trigonal GeSi3C3Sn (P3m1, no. 156), neutral interstitial Ge (Ge_i), 48-atom cell, from the pure elements by HSE06 (remark: doubtful: it includes the strain energy of another functional's geometry) -> formation energy 1.05 eV
trigonal CsAgTeCl6(11-20) slab (P312, no. 149), 3.5 Å film by PBEsol -> electron affinity 5.70 eV
CaF2-type PtAl2, W on the Pt site (W_Pt), 1 in 8 by PBEsol -> substitution energy 4.97 eV
monoclinic InGaP2(010) slab (Cm, no. 8), 6.0 Å film by r2SCAN -> calculated smallest direct gap 1.005 eV; vs measured: bulk Ga0.5In0.5P (alloy, F-43m): band gap = 1.85 eV (direct)
Sc6Ir5Pt (Cmmm), (010) surface, 13.3 Å film by HISS -> calculated band gap 0.00 eV
tetragonal Y2VAsO8 (I-4, no. 82) by r2SCAN (remark: doubtful) -> hole mass (harmonic mean over directions) 2.580 m_e
rhombohedral ZrS2 (R-3m, no. 166), atomically thin sheet, 3 layers by LDA -> hole mass (harmonic mean over directions) 0.242 m_e
tetragonal Y5Ag2In (I4/mcm, no. 140), neutral In-site vacancy (V_In), 32-atom cell by r2SCAN -> density of states within about 0.4 eV of the Fermi level 1.080 states/eV per atom
tetragonal Ti4O5 (I4/m, no. 87), Se on the O site (Se_O) (5-fold site), 1 in 20 by r2SCAN -> lattice constant a 6.656 Å, lattice constant c 4.227 Å, mean distance from the doped site to its 5 nearest neighbours 2.444 Å, change in volume per atom 3.895 %
monoclinic Sr2AlGeP (P2_1/m, no. 11) by HISS -> calculated smallest direct gap 1.454 eV, hole mass (harmonic mean over directions) 0.238 m_e
monoclinic YPt2In(100) slab (P2_1/m, no. 11), 10.5 Å film by r2SCAN -> surface energy 0.93 J/m²
Ga7As3Sb4 (Cm), neutral Sb-on-Ga antisite (site 4 of 7), 42-atom cell by PBEsol (remark: doubtful) -> net spin moment of the cell 0.250 μB, largest spin moment on one atom 0.039 μB